Computed values

Crystal	Space group	System	Functional	Remark	Result
the reaction CH3NH2* → CH2NH2* + H* on Ni-terminated δ-Ni2Si(100) (axes b < a < c)	-	-	rev-vdW-DF2	-	C-H bond length in the transition state (breaking bond) 1.62 Å; magnitude of the TS imaginary frequency with the slab atoms held fixed 952 cm-1; net QTAIM charge on the adsorbate in the transition state -0.08 e; E_ZPE(TS) − E_ZPE(IS) -0.16 eV
rock-salt SnP	Fm-3m	-	RPBE + Boltzmann transport	the same calculation in r2SCAN missed its lab check	resistivity due to electron-phonon scattering at 295 K 10.8 μΩ-cm; resistivity due to electron-phonon scattering at 373 K 13.9 μΩ-cm; resistivity due to electron-phonon scattering at 673 K 25.5 μΩ-cm
gas-phase ion-pair formation e⁻ + SiH3(OMe) → SiH2(OMe)⁺ + H⁻ + e⁻	-	-	CCSD(T)//ωB97X-D3(BJ)	not checked against measurements	reaction threshold energy from thermochemistry at 0 K 10.20 eV
amorphous Si3N4 with 4.3 NH2 and 4.3 NH per nm²	-	bis(ethylcyclopentadienyl)ruthenium adsorbed on a full inhibitor layer of acetylacetone (enol) (bound by Hacac + NH2* → C5H7O2* + NH3; 3.4 per nm²), 1.16 nm² cell	HSE06-D3(BJ)//r2SCAN+rVV10	not checked against measurements; one patch of a glass that a learned potential made; the slab has a lower form	adsorption energy for molecular (undissociated) adsorption, negative if favorable -0.76 eV
wurtzite ZnO	-	oxygen-site vacancy, charge +1, spin 1/2, about C3v symmetry, nucleus: Zn with 4 O at 1.96 to 2.00 Å, 3.17 Å from the atom with the most spin, mean of 6 alike	PBEsol on HSE06 geometries	this charge is never the stable one	quadrupole coupling constant of ⁶⁷Zn 4.47 MHz; site spin magnetisation (Voronoi-cell integration) 0.004 electrons
bare Co(0001)	-	C atom (in C5O5W; bonded to O and W; one of 3 alike) of reacted W(CO)6 (split into C5O5W (on Co) and CO (on Co)), coverage 1.19 per nm²	r2SCAN on r2SCAN+rVV10 geometries	other products may be lower	Bader charge on C in the ground state 0.84 e; net Bader charge of the core-ionized carbon atom, core-hole charge included 0.18 e; C local magnetic moment (spin part, ground state) 0.01 μ_B; C local magnetic moment (spin part, with core hole) -0.18 μ_B; Bader electrons gained by the adsorbate upon core-hole creation (overestimates the charge transfer) 0.96; initial-state C 1s CLS range over like atoms (max − min) 0.23 eV
amorphous InGaZnO4	-	Ga atom (bonded to 4 O; 3.14 Å from the defect) at interstitial H (charge +1; as a hydroxyl; nearest metals In at 2.5 Å, In at 2.7 Å, Ga at 2.7 Å, Ga at 2.9 Å and In at 3.1 Å)	LAK on r2SCAN geometries	such values missed their lab check; a learned potential made the glass	nuclear quadrupole coupling constant C_Q of ⁷¹Ga 12.3 MHz
gaseous Sc(vinyl)Cl2	-	name: dichloro(vinyl)scandium	CCSD(T)//ωB97X-D3(BJ)	not checked against measurements	first vertical ionization energy 10.27 eV; adiabatic IP (cation undergoes rearrangement) 9.18 eV; vertical electron affinity 0.79 eV; adiabatic electron affinity including structural rearrangement of the anion 1.13 eV; VDE of the rearranged anion 1.57 eV